Simulation summary

With HSE06 hybrid DFT, we obtain for Ga3NAs2 [I-4m2] a calculated bandgap energy of 0.25 eV. With PBEsol0+SOC, we obtain for ordered HgS0.5Te0.5 [P3m1] a calculated direct band gap of 0.549 eV. With r2SCANh, we obtain for MgYNS [P4/mmm] a calculated direct band gap of 2.005 eV. With SevenNet-l3i5 (machine-learned potential), we obtain for YLaAl2O6 [R-3] an average volume per atom of 14.0 A^3/atom. Calculations on BaCdS2O8 [R-3] with r2SCAN meta-GGA (remark: doubtful) yield an orientationally averaged effective hole mass (harmonic average) of 3.586 m0. With r2SCAN+rVV10, we obtain for Co4N [Pm-3m] (+2.4% biaxial strain in the (001) plane) a total magnetic moment per atom of 1.36 μB per atom. Calculations on VNi6Bi [P4/mmm] (-1% biaxial strain in the (001) plane) with DFT (PBEsol) (remark: without LO-TO splitting) yield a highest optical phonon frequency at Γ of 290 cm-1. Calculations on Au4Li [I4/mmm] (on the lattice of Au4Cu) with r2SCAN meta-GGA yield a mean nearest-neighbour distance of 2.761 Å and an average of the 12 shortest interatomic distances from the Li site of 2.753 Å.